With r²SCAN+rVV10, we obtain for Sr2IrZn (R3m, #160) a volume per atom of 31.9 Å³ per atom.
With r2SCAN, we obtain for Fe4PdPt (F-43m) a volume per atom of 13.0 Å³ per atom.